Computed values

| crystal | symmetry | method | permittivity at 633 nm (ε1) | permittivity at 633 nm (ε2) |
|---|---|---|---|---|
| monoclinic Sn4Ir2Ba3 | C2/m, No. 12 | r2SCAN | 3.5 | 13 |